First-principles data

At the LDA on rescaled PBEsol geometries level, the step along [010] on the (100) surface of Ir (Fm-3m) (unreconstructed, one layer high) (remark: the same calculation in r2SCAN+rVV10 missed its lab check) shows an isolated-step energy per unit length (extrapolated from terrace widths of 5.8 to 13.4 Å) of 143.5 meV/Å.
According to LDA on rescaled PBEsol geometries, the step along [011] on the Al-terminated (100) surface of cubic AlRu (Pm-3m) (single-layer height, without reconstruction) (remark: the same calculation in r2SCAN+rVV10 missed its lab check) has an isolated-step energy per unit length (extrapolated from terrace widths of 4.2 to 12.6 Å) of 310.1 meV/Å.
According to GGA-PBEsol, the step edge parallel to [010] between (100) terraces of cubic TiN (Fm-3m) (single-layer height, without reconstruction) (remark: the same calculation in r2SCAN+rVV10 missed its lab check) has an isolated-step energy per unit length (extrapolated from terrace widths of 4.2 to 12.6 Å) of 233.3 meV/Å.
According to LDA on rescaled PBEsol geometries, the close-packed step with a triangular microfacet (type B) between (111) terraces of cubic Al (Fm-3m) (single-layer height, without reconstruction) (remark: the same calculation in r2SCAN+rVV10 missed its lab check) has an isolated-step energy per unit length (extrapolated from terrace widths of 5.7 to 15.6 Å) of 93.1 meV/Å.
According to RPBE on rescaled PBEsol geometries, the step edge parallel to [001] between (110) terraces of cubic Cu (Fm-3m) (single-layer height, without reconstruction) (remark: the same calculation in r2SCAN+rVV10 missed its lab check) has an isolated-step energy per unit length (extrapolated from terrace widths of 3.8 to 13.9 Å) of 31.5 meV/Å.